[r2SCAN meta-GGA] GaIn2Sn [P4/mmm, #123]: plasma frequency = 9.61 eV, rms Fermi velocity = 14.0 ×10⁵ m/s, resistivity times mean free path = 7.90 ×10⁻¹⁶ Ω m², lowest plasma frequency = 9.27 eV, highest plasma frequency = 9.78 eV, resistivity times mean free path along best axis = 7.72 ×10⁻¹⁶ Ω m²
[r2SCAN meta-GGA] InRhTb [P-62m, #189]: electrons per atom (filled shells, In 5p) = 2.1, band centre from the Fermi level (filled shells, In 5p) = -2.60 eV